Computed values

Compound & System & Functional & Remark & Shortest Al_ads–Mo_surf bond distance [Å] \\
\hline
TMA on the clean Mo(110) surface & non-dissociative adsorption, θ = 0.89 nm⁻² & vdW-DF2 & at best metastable, as a reacted form is lower in r2SCAN+rVV10 & 2.82 \\